| Crystal | Symmetry | Functional | Computed band gap [eV] |
|---|---|---|---|
| orthorhombic ordered MgTe0.25Se0.75 | Pmn2_1 | DFT-HSE06 | 2.6 |